Calculated properties

| crystal | system | functional | remark | segregation energy at the most stable site, relative to the most stable site in bulk Ru (negative = bound) [eV] |
|---|---|---|---|---|
| H at the (202̄1)[12̄10] symmetric tilt grain boundary in hcp Ru | 1.39 solute atoms/nm² | r²SCAN | this method missed its lab check | -0.25 |